Calculated properties

| formula | space group | case | theory | remark | strain enthalpy (at 17.5% tensile strain) [meV/atom] | strain enthalpy (at 20% tensile strain) [meV/atom] | strain enthalpy (at 22.5% tensile strain) [meV/atom] | strain enthalpy (at 25% tensile strain) [meV/atom] | strain enthalpy (at 27.5% tensile strain) [meV/atom] | strain enthalpy (at 30% tensile strain) [meV/atom] |
|---|---|---|---|---|---|---|---|---|---|---|
| NbAl3 | I4/mmm | D022 structure, under a constant hydrostatic tension of 2 GPa, in tension along [001], other stresses relaxed, stress and strain counted from the hydrostatic state | r2SCAN | past the first instability in r2SCAN | 299.9 | 371.3 | 444.6 | 518.6 | 591.9 | 663.7 |